Simulation summary

| compound | space group | method | result |
|---|---|---|---|
| Tb2Co3Si5 | C2/c, No. 15 | DFT-r2SCAN | largest spin moment within a sphere without 4f moments 0.65 μB |
| NdFeO3 | Pnma | r2SCAN+U | largest spin moment within a sphere without 4f moments 3.93 μB; mean spin splitting in the top 1 eV of filled states 0.010 eV; mean spin splitting in the bottom 1 eV of empty states 0.004 eV; best other order less best altermagnet 32 meV per magnetic atom |
| Sm2Cu(SO4)2(TeO3)2 | P-1, No. 2 | r2SCAN+U | largest spin moment within a sphere without 4f moments 0.72 μB |
| Nd2CoPtO6 | P21/c | r2SCAN+U | largest spin moment within a sphere without 4f moments 2.55 μB; best other order less best altermagnet -2.6 meV per magnetic atom |
| BaSm2FeS5 | I4/mcm, No. 140 | DFT-r2SCAN | largest spin moment within a sphere without 4f moments 3.22 μB |